wurtzite GaN co-doped with Mg (6.25% of cation sites) and Mo (2.08% of cation sites) (unstressed single-domain crystal, disorder represented by a single Ga44Mg3MoN48 quasirandom cell) was studied in GGA-PBEsol (remark: not checked against measurements), where its stress-form piezoelectric constant (e33) equals 0.83 C/m², its stress-form piezoelectric constant (e31) equals -0.44 C/m², its stress-form piezoelectric constant (e15) equals -0.28 C/m² and its effective thin-film piezoelectric coefficient e31,f equals -0.67 C/m².
Substitutional F in C (Fd-3m, cubic) (net spin moment: 0 μB for charge +1, 1 μB for charge 0) was studied in HSE06 hybrid DFT, where its ΔQ (+1/0) equals 0.72 amu^½ Å and its maximum displacement of any atom between the q = +1 and q = 0 geometries equals 0.15 Å.
Substitutional Cu on the In site in bixbyite In2O3 (Ia-3, cubic) (S6 In site, q = 0, 2 unpaired spins, 1×10²⁰ defects/cm³) was studied in r2SCAN + T-matrix and Boltzmann transport (remark: this method missed its lab check; leaves out scattering by the defect's spin or reorientation), where its reduction in lattice thermal conductivity at room temperature equals 4.3 % and its additional thermal resistivity at room temperature equals 3.4 m K/kW.
Within LC-ωPBE-D3(BJ)/SMD//B3LYP-D4, Si–Ge hydrolysis (cluster: Si(OH)3-GeH3, model for: SiGe, reagent and solvent: water) (in neat water with 3 additional explicit waters, associative route) (remark: this method missed its lab check; the change with temperature is unreliable; ωB97M-V's barriers for Ge and SiGe are far above those from measured etch rates) is found to have a log10(k_Eyring/s⁻¹) per bond at 80 °C in pure water of -2.6 and a log10(k_Eyring/s⁻¹) per bond at 160 °C in pure water of -1.4.